Calculated properties

Q: What does r²SCAN+rVV10 give for a surface Mo atom (bonded to O and 10 Mo, and to N of the adsorbate; 1.0 Å below the adsorbate-free surface's top heavy atom) beside reacted N2O (split into N2 (on Mo) and O (on Mo)) on Mo(110) slab with a p(2×1) array of O adatoms in threefold-coordinated hollows (½ monolayer) (θ = 0.89 nm⁻²) (remark: other products may be lower)?
A: The bond length Mo-O is 2.11 Å, the shortest bond length Mo-Mo is 2.62 Å, the longest bond length Mo-Mo is 3.28 Å and the bond length Mo-N (to the adsorbate) is 2.15 Å.